DFT results

Within DD-r²SCANH with spin-orbit coupling, GaYSe₃ [R3m] is found to have a computed band gap Eg of 1.18 eV.